Calculated properties

compound  case  functional  remark  result
interstitial F near the interface of amorphous HfO2 on amorphous InGaZn4O7  0.4 Å into the amorphous InGaZn4O7 from interface 2, bonded to 2 Hf at charge +1, bonded to 1 Hf at charge -1  HSE06 hybrid DFT  one site in one model; a metastable level; the glass itself may hold the carrier; includes a wider rearrangement of the stack; the defect moves or rebonds away from this site; not converged with the cell's size; its depth differs with its charge; this method missed its lab check  thermodynamic transition level ε(0/-1) relative to the valence band maximum of amorphous InGaZn₄O₇ 0.91 eV; energy from the 0/-1 transition level up to the amorphous InGaZn₄O₇ CBM 1.57 eV; thermodynamic transition level ε(0/-1) relative to the valence band maximum of amorphous HfO₂ 0.93 eV; energy from the 0/-1 transition level up to the amorphous HfO₂ CBM 4.63 eV
zinc substituting for aluminum near the interface of amorphous Al₂O₃ on amorphous InGaZn₄O₇  1.9 Å from interface 2 in a-Al₂O₃, coordinated by 5 O  HSE06 hybrid DFT  one site in one model; a metastable level; the glass itself may hold the carrier; not converged with the cell's size; this method missed its lab check  thermodynamic transition level ε(0/-1) relative to the valence band maximum of amorphous InGaZn₄O₇ 0.59 eV; energy from the 0/-1 transition level up to the amorphous InGaZn₄O₇ CBM 1.89 eV; thermodynamic transition level ε(0/-1) relative to the valence band maximum of amorphous Al₂O₃ 0.58 eV; energy from the 0/-1 transition level up to the amorphous Al₂O₃ CBM 4.86 eV